*HCHO → *CH2 + *O on NiAl(100) (Al-terminated) was studied in RPBE//rev-vdW-DF2 (remark: not checked against measurements), where its energy of reaction with all species adsorbed separately equals -1.41 eV.
Within PBEsol on rescaled r2SCAN geometries, a free-standing 0.84 nm thick (100) film of AlCu3 (Pmmn) (4 atomic planes, setting with b longer than a, at 300 K, conduction along [001]) (remark: not checked against measurements) is found to have a conductance per unit width in the ballistic limit of 10.0 G₀/nm, a ballistic conductance per unit area of 0.930 ×10¹⁵ S/m², a ballistic conductance per area normalized to the bulk value of 0.972 and a ratio of electrical conductivity to that of the bulk for a common constant relaxation time of 0.922.
Within DD-r2SCAN, C on O's site next to Zn on Al's site in alpha-Al2O3 (R-3c) (in its lowest form at each charge) (remark: the supercell may bias an open shell's anisotropy; not checked against measurements) is found to have a lowest eigenvalue of the elastic dipole tensor in charge state -1, with the Fermi level at the VBM (positive for lattice expansion) of 10.9 eV, an intermediate principal value of the elastic dipole tensor (positive = expansive) for charge state -1, Fermi level at the VBM of 17.1 eV and a highest principal component of the elastic dipole tensor, P_max (charge state -1, Fermi level at the valence band maximum, positive for expansion of the host) of 27.4 eV.
Within harmonic transition-state theory on optB88-vdW//rev-vdW-DF2, the reaction Al(CH3)2* + Ti(CH3)Cl3* → Al(CH3)2Cl* + Ti(CH3)Cl2* on Al-terminated Al3Ti(110) (remark: the same calculation in rev-vdW-DF2 missed its lab check on barriers; further bonds break past the saddle) is found to have a common logarithm of the rate constant of the forward reaction in s⁻¹ per site, at 200 °C and unit coverages of 7.5, a common logarithm of the rate constant of the forward reaction in s⁻¹ per site, at 300 °C and unit coverages of 8.3 and a common logarithm of the rate constant of the forward reaction in s⁻¹ per site, at 400 °C and unit coverages of 8.8.
Within ωB97M-V//ωB97X-D3(BJ), the gas-phase protolysis In(NH2)2Cl + NH3 → In(NH2)3 + HCl is found to have a ΔH_r(T = 298 K) of 112.2 kJ mol⁻¹, a ΔG of reaction at 100 °C and 1 bar of 115.0 kJ mol⁻¹, a ΔG of reaction at 200 °C and 1 bar of 115.3 kJ mol⁻¹, a ΔG of reaction at 300 °C and 1 bar of 115.3 kJ mol⁻¹ and a ΔG of reaction at 400 °C and 1 bar of 115.2 kJ mol⁻¹.
Within r2SCAN-D4/SMD//B3LYP-D4, the aqueous oxidation of the Ge-Ge bond of GeH3-GeH3 (a cluster model of germanium) by H2O2 with HCl (3 extra explicit H2O, preassociated etchant at 1 mol/L, concerted oxidation) (remark: this method missed its lab check; the change with temperature is unreliable; ωB97M-V's barriers for Ge and SiGe are far above those from measured etch rates) is found to have a base-10 logarithm of the per-bond Eyring rate in s⁻¹ at 80 °C and a pre-associated etchant concentration of 1 mol L⁻¹ of -3.0.
HF2⁻ attack on a SiF3-OSiH3 cluster representing SiO2 with Si–O bond rupture in aqueous medium (1 M etchant plus 3 more explicit water molecules, associative channel, second alternative to the lowest channel identified) was studied in r2SCAN-D4/SMD//B3LYP-D4 (remark: this method missed its lab check; rough, as a constrained structure stands in for a saddle), where its maximum Gibbs energy rise from the reactants or any minimum to a later transition state at 25 °C equals 28.7 kJ mol⁻¹.
Within HSE, a vacancy of Si next to interstitial H in zinc-blende SiGe (F-43m) (an ordered alloy, net spin 2 μB at charge -1 and 1 μB at charge -2) (remark: the spin is unsure) is found to have a ΔQ (-1/-2) of 2.62 amu^½ Å and a peak atomic displacement for the -1/-2 charge-state pair of 0.14 angstrom.